First-principles data

crystal	space group	case	theory	result	lab value
Pb$_{2}$LuSbO$_{6}$	C2/c, No. 15	temperature: 300	Boltzmann equation in PET-MAD, on a structure that the potential relaxed and DFT didn't	mean lattice thermal conductivity at 300 K by the Boltzmann equation in a learned potential 1.28 W/(m K); mean lattice thermal conductivity with one isotope of each element at 300 K by the Boltzmann equation in a learned potential 1.28 W/(m K); mean width of the phonons, as a share of their frequency, at 300 K by the Boltzmann equation in a learned potential 5.7 %; share of the lattice thermal conductivity that is tunnelling between modes at 300 K by the Boltzmann equation in a learned potential 38 %; share of the heat-carrying phonons' scattering that is by four-phonon collisions at 300 K by the Boltzmann equation in a learned potential 16 %; free path beyond which half of the heat is carried at 300 K by the Boltzmann equation in a learned potential 1.9 nm	-
Si$_{3}$P$_{2}$	C2/m, No. 12	temperature: 300	Boltzmann equation in PET-MAD, on a structure that the potential relaxed and DFT didn't	mean lattice thermal conductivity at 300 K by the Boltzmann equation in a learned potential 42.52 W/(m K); mean lattice thermal conductivity with one isotope of each element at 300 K by the Boltzmann equation in a learned potential 43.25 W/(m K); mean width of the phonons, as a share of their frequency, at 300 K by the Boltzmann equation in a learned potential 0.4 %; share of the lattice thermal conductivity that is tunnelling between modes at 300 K by the Boltzmann equation in a learned potential 0.0 %; share of the heat-carrying phonons' scattering that is by four-phonon collisions at 300 K by the Boltzmann equation in a learned potential 7 %; free path beyond which half of the heat is carried at 300 K by the Boltzmann equation in a learned potential 256.9 nm	-
orthorhombic CaCl$_{2}$	Pnnm, No. 58	temperature: 300	Boltzmann equation in PET-OMAD (on a structure that the potential relaxed and DFT didn't)	mean lattice thermal conductivity at 300 K by the Boltzmann equation in a learned potential 1.60 W/(m K); lattice thermal conductivity in its best direction at 300 K by the Boltzmann equation in a learned potential 1.70 W/(m K); lattice thermal conductivity in its worst direction at 300 K by the Boltzmann equation in a learned potential 1.40 W/(m K); ratio of the best direction's lattice thermal conductivity to the worst's at 300 K by the Boltzmann equation in a learned potential 1.29; mean lattice thermal conductivity with one isotope of each element at 300 K by the Boltzmann equation in a learned potential 1.60 W/(m K); mean width of the phonons, as a share of their frequency, at 300 K by the Boltzmann equation in a learned potential 5.7 %	thermal conductivity 0.04 W/(cm K)
Be$_{4}$UO$_{7}$	F$\bar{4}$3m, No. 216	temperature: 300	Boltzmann equation in PET-OMat, on a structure that the potential relaxed and DFT didn't	mean lattice thermal conductivity at 300 K by the Boltzmann equation in a learned potential 26.81 W/(m K); lattice thermal conductivity in its best direction at 300 K by the Boltzmann equation in a learned potential 26.81 W/(m K); lattice thermal conductivity in its worst direction at 300 K by the Boltzmann equation in a learned potential 26.81 W/(m K); ratio of the best direction's lattice thermal conductivity to the worst's at 300 K by the Boltzmann equation in a learned potential 1.00; mean lattice thermal conductivity with one isotope of each element at 300 K by the Boltzmann equation in a learned potential 26.87 W/(m K); mean width of the phonons, as a share of their frequency, at 300 K by the Boltzmann equation in a learned potential 0.7 %	-
LaBi$_{2}$O$_{4}$I	P4/mmm, No. 123	temperature: 300	Boltzmann equation in PET-MAD, on a structure that the potential relaxed and DFT didn't	mean lattice thermal conductivity at 300 K by the Boltzmann equation in a learned potential 5.59 W/(m K); lattice thermal conductivity in its best direction at 300 K by the Boltzmann equation in a learned potential 8.08 W/(m K); lattice thermal conductivity in its worst direction at 300 K by the Boltzmann equation in a learned potential 0.59 W/(m K); ratio of the best direction's lattice thermal conductivity to the worst's at 300 K by the Boltzmann equation in a learned potential 13.72; mean lattice thermal conductivity with one isotope of each element at 300 K by the Boltzmann equation in a learned potential 5.59 W/(m K); mean width of the phonons, as a share of their frequency, at 300 K by the Boltzmann equation in a learned potential 3.4 %	-
LiReN$_{2}$	P6$_{3}$/mmc, No. 194	temperature: 300	Boltzmann equation in PET-MAD, on a structure that the potential relaxed and DFT didn't	mean lattice thermal conductivity at 300 K by the Boltzmann equation in a learned potential 41.68 W/(m K); lattice thermal conductivity in its best direction at 300 K by the Boltzmann equation in a learned potential 55.39 W/(m K); lattice thermal conductivity in its worst direction at 300 K by the Boltzmann equation in a learned potential 14.26 W/(m K); ratio of the best direction's lattice thermal conductivity to the worst's at 300 K by the Boltzmann equation in a learned potential 3.89; mean lattice thermal conductivity with one isotope of each element at 300 K by the Boltzmann equation in a learned potential 42.50 W/(m K); mean width of the phonons, as a share of their frequency, at 300 K by the Boltzmann equation in a learned potential 0.9 %	-
Ag$_{3}$Y$_{2}$Co$_{9}$O$_{18}$	C2/m, No. 12	temperature: 300	Boltzmann equation in PET-MAD, on a structure that the potential relaxed and DFT didn't	mean lattice thermal conductivity at 300 K by the Boltzmann equation in a learned potential 26.03 W/(m K); lattice thermal conductivity in its best direction at 300 K by the Boltzmann equation in a learned potential 38.92 W/(m K); lattice thermal conductivity in its worst direction at 300 K by the Boltzmann equation in a learned potential 9.27 W/(m K); ratio of the best direction's lattice thermal conductivity to the worst's at 300 K by the Boltzmann equation in a learned potential 4.20; mean lattice thermal conductivity with one isotope of each element at 300 K by the Boltzmann equation in a learned potential 26.23 W/(m K); mean width of the phonons, as a share of their frequency, at 300 K by the Boltzmann equation in a learned potential 0.6 %	-
HfSeS	P-3m1	temperature: 300	Boltzmann equation in PET-OMAD, on a structure that the potential relaxed and DFT didn't	mean lattice thermal conductivity at 300 K by the Boltzmann equation in a learned potential 6.65 W/(m K); lattice thermal conductivity in its best direction at 300 K by the Boltzmann equation in a learned potential 9.70 W/(m K); lattice thermal conductivity in its worst direction at 300 K by the Boltzmann equation in a learned potential 0.53 W/(m K); ratio of the best direction's lattice thermal conductivity to the worst's at 300 K by the Boltzmann equation in a learned potential 18.25; mean lattice thermal conductivity with one isotope of each element at 300 K by the Boltzmann equation in a learned potential 6.70 W/(m K); mean width of the phonons, as a share of their frequency, at 300 K by the Boltzmann equation in a learned potential 2.9 %	-
AuTaS$_{2}$	P6$_{3}$/mmc, No. 194	temperature: 300	Boltzmann equation in PET-MAD, on a structure that the potential relaxed and DFT didn't	mean lattice thermal conductivity at 300 K by the Boltzmann equation in a learned potential 18.82 W/(m K); lattice thermal conductivity in its best direction at 300 K by the Boltzmann equation in a learned potential 25.58 W/(m K); lattice thermal conductivity in its worst direction at 300 K by the Boltzmann equation in a learned potential 15.43 W/(m K); ratio of the best direction's lattice thermal conductivity to the worst's at 300 K by the Boltzmann equation in a learned potential 1.66; mean lattice thermal conductivity with one isotope of each element at 300 K by the Boltzmann equation in a learned potential 18.92 W/(m K); mean width of the phonons, as a share of their frequency, at 300 K by the Boltzmann equation in a learned potential 3.8 %	-
HgZrO3	R-3c	temperature: 300	Boltzmann equation in PET-MAD, on a structure that the potential relaxed and DFT didn't	mean lattice thermal conductivity at 300 K by the Boltzmann equation in a learned potential 7.08 W/(m K); lattice thermal conductivity in its best direction at 300 K by the Boltzmann equation in a learned potential 7.17 W/(m K); lattice thermal conductivity in its worst direction at 300 K by the Boltzmann equation in a learned potential 7.03 W/(m K); ratio of the best direction's lattice thermal conductivity to the worst's at 300 K by the Boltzmann equation in a learned potential 1.02; mean lattice thermal conductivity with one isotope of each element at 300 K by the Boltzmann equation in a learned potential 7.15 W/(m K); mean width of the phonons, as a share of their frequency, at 300 K by the Boltzmann equation in a learned potential 2.6 %	-
Bi$_{2}$MgPtO$_{6}$	P2$_{1}$/c, No. 14	temperature: 300	Boltzmann equation in PET-MAD, on a structure that the potential relaxed and DFT didn't	mean lattice thermal conductivity at 300 K by the Boltzmann equation in a learned potential 3.27 W/(m K); lattice thermal conductivity in its best direction at 300 K by the Boltzmann equation in a learned potential 3.85 W/(m K); lattice thermal conductivity in its worst direction at 300 K by the Boltzmann equation in a learned potential 2.77 W/(m K); ratio of the best direction's lattice thermal conductivity to the worst's at 300 K by the Boltzmann equation in a learned potential 1.39; mean lattice thermal conductivity with one isotope of each element at 300 K by the Boltzmann equation in a learned potential 3.27 W/(m K); mean width of the phonons, as a share of their frequency, at 300 K by the Boltzmann equation in a learned potential 3.6 %	-
BaZn$_{2}$N$_{2}$	P$\bar{3}$m1, No. 164	temperature: 300	Boltzmann equation in PET-MAD, on a structure that the potential relaxed and DFT didn't	mean lattice thermal conductivity at 300 K by the Boltzmann equation in a learned potential 3.84 W/(m K); lattice thermal conductivity in its best direction at 300 K by the Boltzmann equation in a learned potential 3.89 W/(m K); lattice thermal conductivity in its worst direction at 300 K by the Boltzmann equation in a learned potential 3.75 W/(m K); ratio of the best direction's lattice thermal conductivity to the worst's at 300 K by the Boltzmann equation in a learned potential 1.04; mean lattice thermal conductivity with one isotope of each element at 300 K by the Boltzmann equation in a learned potential 3.88 W/(m K); mean width of the phonons, as a share of their frequency, at 300 K by the Boltzmann equation in a learned potential 4.8 %	-
Rb$_{4}$CdP$_{2}$	R$\bar{3}$m, No. 166	temperature: 300	Boltzmann equation in PET-MAD, on a structure that the potential relaxed and DFT didn't	mean lattice thermal conductivity at 300 K by the Boltzmann equation in a learned potential 0.86 W/(m K); lattice thermal conductivity in its best direction at 300 K by the Boltzmann equation in a learned potential 0.89 W/(m K); lattice thermal conductivity in its worst direction at 300 K by the Boltzmann equation in a learned potential 0.80 W/(m K); ratio of the best direction's lattice thermal conductivity to the worst's at 300 K by the Boltzmann equation in a learned potential 1.11; mean lattice thermal conductivity with one isotope of each element at 300 K by the Boltzmann equation in a learned potential 0.86 W/(m K); mean width of the phonons, as a share of their frequency, at 300 K by the Boltzmann equation in a learned potential 4.4 %	-
LaOF	F$\bar{4}$3m, No. 216	temperature: 300	Boltzmann equation in PET-MAD (on a structure that the potential relaxed and DFT didn't)	mean lattice thermal conductivity at 300 K by the Boltzmann equation in a learned potential 7.80 W/(m K); lattice thermal conductivity in its best direction at 300 K by the Boltzmann equation in a learned potential 7.80 W/(m K); lattice thermal conductivity in its worst direction at 300 K by the Boltzmann equation in a learned potential 7.80 W/(m K); ratio of the best direction's lattice thermal conductivity to the worst's at 300 K by the Boltzmann equation in a learned potential 1.00; mean lattice thermal conductivity with one isotope of each element at 300 K by the Boltzmann equation in a learned potential 7.80 W/(m K); mean width of the phonons, as a share of their frequency, at 300 K by the Boltzmann equation in a learned potential 3.4 %	-
SrThN$_{2}$	R$\bar{3}$m, No. 166	temperature: 300	Boltzmann equation in PET-MAD, on a structure that the potential relaxed and DFT didn't	mean lattice thermal conductivity at 300 K by the Boltzmann equation in a learned potential 6.58 W/(m K); lattice thermal conductivity in its best direction at 300 K by the Boltzmann equation in a learned potential 7.58 W/(m K); lattice thermal conductivity in its worst direction at 300 K by the Boltzmann equation in a learned potential 4.57 W/(m K); ratio of the best direction's lattice thermal conductivity to the worst's at 300 K by the Boltzmann equation in a learned potential 1.66; mean lattice thermal conductivity with one isotope of each element at 300 K by the Boltzmann equation in a learned potential 6.59 W/(m K); mean width of the phonons, as a share of their frequency, at 300 K by the Boltzmann equation in a learned potential 3.4 %	-
AcBO$_{3}$	P2$_{1}$/m, No. 11	temperature: 300	Boltzmann equation in PET-MAD, on a structure that the potential relaxed and DFT didn't	mean lattice thermal conductivity at 300 K by the Boltzmann equation in a learned potential 2.48 W/(m K); lattice thermal conductivity in its best direction at 300 K by the Boltzmann equation in a learned potential 3.22 W/(m K); lattice thermal conductivity in its worst direction at 300 K by the Boltzmann equation in a learned potential 1.82 W/(m K); ratio of the best direction's lattice thermal conductivity to the worst's at 300 K by the Boltzmann equation in a learned potential 1.77; mean lattice thermal conductivity with one isotope of each element at 300 K by the Boltzmann equation in a learned potential 2.49 W/(m K); mean width of the phonons, as a share of their frequency, at 300 K by the Boltzmann equation in a learned potential 4.3 %	-
K$_{2}$S	Pnma, No. 62	temperature: 300	Boltzmann equation in PET-MAD, on a structure that the potential relaxed and DFT didn't	mean lattice thermal conductivity at 300 K by the Boltzmann equation in a learned potential 0.91 W/(m K); lattice thermal conductivity in its best direction at 300 K by the Boltzmann equation in a learned potential 0.97 W/(m K); lattice thermal conductivity in its worst direction at 300 K by the Boltzmann equation in a learned potential 0.86 W/(m K); ratio of the best direction's lattice thermal conductivity to the worst's at 300 K by the Boltzmann equation in a learned potential 1.13; mean lattice thermal conductivity with one isotope of each element at 300 K by the Boltzmann equation in a learned potential 0.91 W/(m K); mean width of the phonons, as a share of their frequency, at 300 K by the Boltzmann equation in a learned potential 7.3 %	-
LiCaBi	Pnma, No. 62	temperature: 300	Boltzmann equation in PET-MAD (on a structure that the potential relaxed and DFT didn't)	mean lattice thermal conductivity at 300 K by the Boltzmann equation in a learned potential 2.80 W/(m K); lattice thermal conductivity in its best direction at 300 K by the Boltzmann equation in a learned potential 3.20 W/(m K); lattice thermal conductivity in its worst direction at 300 K by the Boltzmann equation in a learned potential 2.10 W/(m K); ratio of the best direction's lattice thermal conductivity to the worst's at 300 K by the Boltzmann equation in a learned potential 1.54; mean lattice thermal conductivity with one isotope of each element at 300 K by the Boltzmann equation in a learned potential 2.80 W/(m K); mean width of the phonons, as a share of their frequency, at 300 K by the Boltzmann equation in a learned potential 1.6 %	-
Sr2BiPO6	Cmc21	temperature: 300	Boltzmann equation in PET-MAD, on a structure that the potential relaxed and DFT didn't	mean lattice thermal conductivity at 300 K by the Boltzmann equation in a learned potential 1.59 W/(m K); lattice thermal conductivity in its best direction at 300 K by the Boltzmann equation in a learned potential 2.85 W/(m K); lattice thermal conductivity in its worst direction at 300 K by the Boltzmann equation in a learned potential 0.72 W/(m K); ratio of the best direction's lattice thermal conductivity to the worst's at 300 K by the Boltzmann equation in a learned potential 3.95; mean lattice thermal conductivity with one isotope of each element at 300 K by the Boltzmann equation in a learned potential 1.59 W/(m K); mean width of the phonons, as a share of their frequency, at 300 K by the Boltzmann equation in a learned potential 3.9 %	-
Na3InO2F2	R-3m	temperature: 300	Boltzmann equation in PET-OMAD (on a structure that the potential relaxed and DFT didn't)	mean lattice thermal conductivity at 300 K by the Boltzmann equation in a learned potential 6.00 W/(m K); lattice thermal conductivity in its best direction at 300 K by the Boltzmann equation in a learned potential 8.00 W/(m K); lattice thermal conductivity in its worst direction at 300 K by the Boltzmann equation in a learned potential 1.90 W/(m K); ratio of the best direction's lattice thermal conductivity to the worst's at 300 K by the Boltzmann equation in a learned potential 4.29; mean lattice thermal conductivity with one isotope of each element at 300 K by the Boltzmann equation in a learned potential 6.00 W/(m K); mean width of the phonons, as a share of their frequency, at 300 K by the Boltzmann equation in a learned potential 3.4 %	-
ordered Ge$_{0.25}$Si$_{0.75}$	I$\bar{4}$2d, No. 122	temperature: 300	Boltzmann equation in PET-OMAD (on a structure that the potential relaxed and DFT didn't)	mean lattice thermal conductivity at 300 K by the Boltzmann equation in a learned potential 53.20 W/(m K); lattice thermal conductivity in its best direction at 300 K by the Boltzmann equation in a learned potential 54.00 W/(m K); lattice thermal conductivity in its worst direction at 300 K by the Boltzmann equation in a learned potential 51.6 W/(m K); ratio of the best direction's lattice thermal conductivity to the worst's at 300 K by the Boltzmann equation in a learned potential 1.05; mean lattice thermal conductivity with one isotope of each element at 300 K by the Boltzmann equation in a learned potential 57.00 W/(m K); mean width of the phonons, as a share of their frequency, at 300 K by the Boltzmann equation in a learned potential 0.5 %	Ge0.25Si0.75 (alloy, amorphous): thermal conductivity 0.76 W/(m K) (298 K, cross-plane, sputtered film)
KRhO$_{2}$	P6$_{3}$/mmc, No. 194	temperature: 300	Boltzmann equation in PET-MAD (on a structure that the potential relaxed and DFT didn't)	mean lattice thermal conductivity at 300 K by the Boltzmann equation in a learned potential 37.50 W/(m K); lattice thermal conductivity in its best direction at 300 K by the Boltzmann equation in a learned potential 50.60 W/(m K); lattice thermal conductivity in its worst direction at 300 K by the Boltzmann equation in a learned potential 11.3 W/(m K); ratio of the best direction's lattice thermal conductivity to the worst's at 300 K by the Boltzmann equation in a learned potential 4.48; mean lattice thermal conductivity with one isotope of each element at 300 K by the Boltzmann equation in a learned potential 39.00 W/(m K); mean width of the phonons, as a share of their frequency, at 300 K by the Boltzmann equation in a learned potential 0.5 %	-
CsSrBi	P4/nmm, No. 129	temperature: 300	Boltzmann equation in PET-MAD, on a structure that the potential relaxed and DFT didn't	mean lattice thermal conductivity at 300 K by the Boltzmann equation in a learned potential 1.04 W/(m K); lattice thermal conductivity in its best direction at 300 K by the Boltzmann equation in a learned potential 1.24 W/(m K); lattice thermal conductivity in its worst direction at 300 K by the Boltzmann equation in a learned potential 0.64 W/(m K); ratio of the best direction's lattice thermal conductivity to the worst's at 300 K by the Boltzmann equation in a learned potential 1.94; mean lattice thermal conductivity with one isotope of each element at 300 K by the Boltzmann equation in a learned potential 1.04 W/(m K); mean width of the phonons, as a share of their frequency, at 300 K by the Boltzmann equation in a learned potential 1.9 %	-
LuIn$_{2}$Ga$_{3}$O$_{9}$	P6$_{3}$cm, No. 185	temperature: 300	Boltzmann equation in PET-MAD, on a structure that the potential relaxed and DFT didn't	mean lattice thermal conductivity at 300 K by the Boltzmann equation in a learned potential 12.53 W/(m K); lattice thermal conductivity in its best direction at 300 K by the Boltzmann equation in a learned potential 15.40 W/(m K); lattice thermal conductivity in its worst direction at 300 K by the Boltzmann equation in a learned potential 11.09 W/(m K); ratio of the best direction's lattice thermal conductivity to the worst's at 300 K by the Boltzmann equation in a learned potential 1.39; mean lattice thermal conductivity with one isotope of each element at 300 K by the Boltzmann equation in a learned potential 12.66 W/(m K); mean width of the phonons, as a share of their frequency, at 300 K by the Boltzmann equation in a learned potential 1.6 %	-
3R-CuRhO$_{2}$	-	temperature: 300	Boltzmann equation in PET-MAD, on a structure that the potential relaxed and DFT didn't	mean lattice thermal conductivity at 300 K by the Boltzmann equation in a learned potential 48.58 W/(m K); lattice thermal conductivity in its best direction at 300 K by the Boltzmann equation in a learned potential 48.77 W/(m K); lattice thermal conductivity in its worst direction at 300 K by the Boltzmann equation in a learned potential 48.2 W/(m K); ratio of the best direction's lattice thermal conductivity to the worst's at 300 K by the Boltzmann equation in a learned potential 1.01; mean lattice thermal conductivity with one isotope of each element at 300 K by the Boltzmann equation in a learned potential 49.52 W/(m K); mean width of the phonons, as a share of their frequency, at 300 K by the Boltzmann equation in a learned potential 2.1 %	-
calcium cobalt tantalum oxide (Ca2CoTaO6)	R-3	temperature: 300	Boltzmann equation in PET-MAD, on a structure that the potential relaxed and DFT didn't	mean lattice thermal conductivity at 300 K by the Boltzmann equation in a learned potential 3.22 W/(m K); lattice thermal conductivity in its best direction at 300 K by the Boltzmann equation in a learned potential 3.27 W/(m K); lattice thermal conductivity in its worst direction at 300 K by the Boltzmann equation in a learned potential 3.11 W/(m K); ratio of the best direction's lattice thermal conductivity to the worst's at 300 K by the Boltzmann equation in a learned potential 1.05; mean lattice thermal conductivity with one isotope of each element at 300 K by the Boltzmann equation in a learned potential 3.23 W/(m K); mean width of the phonons, as a share of their frequency, at 300 K by the Boltzmann equation in a learned potential 3.0 %	-
CdTiP$_{2}$O$_{8}$	C2/m, No. 12	temperature: 300	Boltzmann equation in PET-MAD (on a structure that the potential relaxed and DFT didn't)	mean lattice thermal conductivity at 300 K by the Boltzmann equation in a learned potential 2.80 W/(m K); lattice thermal conductivity in its best direction at 300 K by the Boltzmann equation in a learned potential 3.50 W/(m K); lattice thermal conductivity in its worst direction at 300 K by the Boltzmann equation in a learned potential 1.60 W/(m K); ratio of the best direction's lattice thermal conductivity to the worst's at 300 K by the Boltzmann equation in a learned potential 2.24; mean lattice thermal conductivity with one isotope of each element at 300 K by the Boltzmann equation in a learned potential 2.90 W/(m K); mean width of the phonons, as a share of their frequency, at 300 K by the Boltzmann equation in a learned potential 3.5 %	-
BaNiO2	Cmcm	temperature: 300	Boltzmann equation in PET-MAD (on a structure that the potential relaxed and DFT didn't)	mean lattice thermal conductivity at 300 K by the Boltzmann equation in a learned potential 5.60 W/(m K); lattice thermal conductivity in its best direction at 300 K by the Boltzmann equation in a learned potential 11.40 W/(m K); lattice thermal conductivity in its worst direction at 300 K by the Boltzmann equation in a learned potential 2.50 W/(m K); ratio of the best direction's lattice thermal conductivity to the worst's at 300 K by the Boltzmann equation in a learned potential 4.57; mean lattice thermal conductivity with one isotope of each element at 300 K by the Boltzmann equation in a learned potential 5.80 W/(m K); mean width of the phonons, as a share of their frequency, at 300 K by the Boltzmann equation in a learned potential 2.2 %	-
AlRhB$_{2}$O$_{6}$	R$\bar{3}$, No. 148	temperature: 300	Boltzmann equation in PET-MAD, on a structure that the potential relaxed and DFT didn't	mean lattice thermal conductivity at 300 K by the Boltzmann equation in a learned potential 40.05 W/(m K); lattice thermal conductivity in its best direction at 300 K by the Boltzmann equation in a learned potential 44.17 W/(m K); lattice thermal conductivity in its worst direction at 300 K by the Boltzmann equation in a learned potential 31.81 W/(m K); ratio of the best direction's lattice thermal conductivity to the worst's at 300 K by the Boltzmann equation in a learned potential 1.39; mean lattice thermal conductivity with one isotope of each element at 300 K by the Boltzmann equation in a learned potential 40.35 W/(m K); mean width of the phonons, as a share of their frequency, at 300 K by the Boltzmann equation in a learned potential 0.6 %	-
CaMg$_{2}$As$_{2}$	P$\bar{3}$m1, No. 164	temperature: 300, grain: 50	Boltzmann equation in PET-MAD, on a structure that the potential relaxed and DFT didn't	mean lattice thermal conductivity at 300 K by the Boltzmann equation in a learned potential 6.61 W/(m K); lattice thermal conductivity in its best direction at 300 K by the Boltzmann equation in a learned potential 7.17 W/(m K); lattice thermal conductivity in its worst direction at 300 K by the Boltzmann equation in a learned potential 5.49 W/(m K); ratio of the best direction's lattice thermal conductivity to the worst's at 300 K by the Boltzmann equation in a learned potential 1.31; mean lattice thermal conductivity with one isotope of each element at 300 K by the Boltzmann equation in a learned potential 6.70 W/(m K); mean width of the phonons, as a share of their frequency, at 300 K by the Boltzmann equation in a learned potential 1.1 %	-
HgBeF$_{4}$	I4$_{1}$/a, No. 88	temperature: 300	Boltzmann equation in PET-MAD, on a structure that the potential relaxed and DFT didn't	mean lattice thermal conductivity at 300 K by the Boltzmann equation in a learned potential 2.03 W/(m K); lattice thermal conductivity in its best direction at 300 K by the Boltzmann equation in a learned potential 2.43 W/(m K); lattice thermal conductivity in its worst direction at 300 K by the Boltzmann equation in a learned potential 1.23 W/(m K); ratio of the best direction's lattice thermal conductivity to the worst's at 300 K by the Boltzmann equation in a learned potential 1.97; mean lattice thermal conductivity with one isotope of each element at 300 K by the Boltzmann equation in a learned potential 2.03 W/(m K); mean width of the phonons, as a share of their frequency, at 300 K by the Boltzmann equation in a learned potential 4.2 %	-
LiMgScBr6	P-31c	temperature: 300	Boltzmann equation in PET-MAD, on a structure that the potential relaxed and DFT didn't	mean lattice thermal conductivity at 300 K by the Boltzmann equation in a learned potential 1.27 W/(m K); lattice thermal conductivity in its best direction at 300 K by the Boltzmann equation in a learned potential 1.56 W/(m K); lattice thermal conductivity in its worst direction at 300 K by the Boltzmann equation in a learned potential 1.13 W/(m K); ratio of the best direction's lattice thermal conductivity to the worst's at 300 K by the Boltzmann equation in a learned potential 1.37; mean lattice thermal conductivity with one isotope of each element at 300 K by the Boltzmann equation in a learned potential 1.28 W/(m K); mean width of the phonons, as a share of their frequency, at 300 K by the Boltzmann equation in a learned potential 7.5 %	-